Calculated properties

N on O's site near the interface of amorphous SiO2 on amorphous InGaZnO4 (model 2) (1.8 Å into the a-SiO2 from interface 1) was studied in r2SCAN (remark: one site in one model; the same calculation in HSE06 missed its lab check), where its thermodynamic transition level ε(+2/+1) relative to the valence band maximum of amorphous InGaZnO4 equals 0.15 eV and its thermodynamic transition level ε(+1/0) relative to the valence band maximum of amorphous InGaZnO4 equals 0.44 eV.